Calculated properties

Task: estimate the r2SCAN result for Cd2IrSr2 in C2/m, No. 12.
Answer: density of states within about 0.2 eV of the Fermi energy 0.447 states/eV per atom

Q: What does PBEsol give for AgNiTi4 in P4/mmm, No. 123 (+2% biaxial strain parallel to (110), zero out-of-plane strain)?
A: The density of states within about 0.2 eV of the Fermi energy is 0.735 states/eV per atom, the E_strain is 11.02 meV per atom and the ⟨σ_∥⟩ (tension positive) is 5.406 GPa.

Q: What does AM05 give for TiTe5 in Cmmm, No. 65 (remark: doubtful)?
A: The density of states within about 0.2 eV of the Fermi energy is 0.748 states/eV per atom.

Task: estimate the r2SCAN result for NiAs-type SnIr in P63/mmc, No. 194 (-1.5% (11-20) biaxial strain).
Answer: density of states within about 0.2 eV of the Fermi energy 0.386 states/eV per atom, mean Fermi velocity ⟨v_F⟩ 7.981 10⁵ m/s, E_strain 7.228 meV per atom and ⟨σ_∥⟩ (tension positive) -3.721 GPa

Q: What does PBEsol give for InAg2AuSc4 in R-3m, No. 166?
A: The density of states within about 0.2 eV of the Fermi energy is 0.886 states/eV per atom, the isotropic shear modulus μ (Hill approximation) is 33.26 GPa, the polycrystalline Young's modulus (Hill) is 89.23 GPa, the single-crystal elastic constant C11 is 150.9 GPa, the single-crystal elastic constant C12 is 74.91 GPa and the single-crystal elastic constant C13 is 54.86 GPa.

Task: estimate the LAK result for V4HfC4P in I4/mmm, No. 139.
Answer: density of states within about 0.2 eV of the Fermi energy 0.667 states/eV per atom

Q: What does optB88-vdW give for Sn4InNi2Au in P-3m1, No. 164 (+0.5% (11-20) biaxial strain)?
A: The density of states within about 0.2 eV of the Fermi energy is 0.428 states/eV per atom.

Task: estimate the LDA result for GaNiRu2Zr4 in R-3m, No. 166 (+1.6% uniaxial deformation along [0001]).
Answer: density of states within about 0.2 eV of the Fermi energy 0.791 states/eV per atom